First-principles data

When trigonal Ti₂C [R3̄m] is calculated with MS0, the DOS within ~0.2 eV of EF is 0.657 states/eV per atom and the ⟨vF⟩ is 2.997 10⁵ m/s.
We ran r²SCAN on tetragonal AuPdZr₄ [P4/mmm] and found that its DOS within ~0.2 eV of EF is 0.542 states/eV per atom.
We ran r2SCAN+D3(BJ) on tetragonal Ga₃PtBa [I4mm] and found that its DOS within ~0.2 eV of EF is 0.441 states/eV per atom.
When MnAu5 [Cmmm] (on the lattice of MnPd5) is calculated with r²SCAN, the DOS within ~0.2 eV of EF is 0.327 states/eV per atom, the degree of spin polarisation around EF is -18.86 % and the highest spin magnetic moment among all atomic sites is 4.216 Bohr magnetons.
When tetragonal Ni₂RuW [I4̄m2] is calculated with WC, the DOS within ~0.2 eV of EF is 0.888 states/eV per atom and the ⟨vF⟩ is 2.797 10⁵ m/s.
When Ag2InSnSb2 [R3m] (-2.25% uniaxial strain along [0001]) is calculated with GGA-PBEsol, the DOS within ~0.2 eV of EF is 0.394 states/eV per atom, the strain energy is 0.271 meV atom⁻¹ and the σ_uniaxial (tensile > 0) is -0.305 GPa.
When orthorhombic AlNi₄La [Cmmm] is calculated with GGA-PBEsol, the DOS within ~0.2 eV of EF is 0.467 states/eV per atom, the isotropically averaged Drude plasma energy is 3.280 eV and the product of resistivity and electron mean free path, averaged over directions is 19.84 10⁻¹⁶ Ω m².
We ran PBEsol+SOC on rhombohedral EuOF [R3̄m] and found that its DOS within ~0.2 eV of EF is 1.650 states/eV per atom, its highest spin magnetic moment among all atomic sites is 5.970 Bohr magnetons and its largest single-atom μ_orb (magnitude) is 0.953 Bohr magnetons.